First-principles data

| Crystal | Case | Functional | Remark | Free-surface segregation energy from a substitutional site in bulk RhAl (negative if bound) (antisite atom on the RhAl fracture surface) [eV] |
|---|---|---|---|---|
| Rh-for-Al substitution at the coincidence-site-lattice interface of RhAl(110) with O-terminated α-quartz SiO2(0001) | one antisite atom per 1.25 nm², matched at 10:6 surface cells, rotated by 0°, SiO2 strained by 0.9% and -1.1% | r2SCAN | not checked against measurements; an idealized interface, with no sites tried inside the SiO2; the partner has distorted; the conductor would break within itself first; the fracture surfaces are metastable; the bare oxygen-rich face may have a lower form | -1.60 |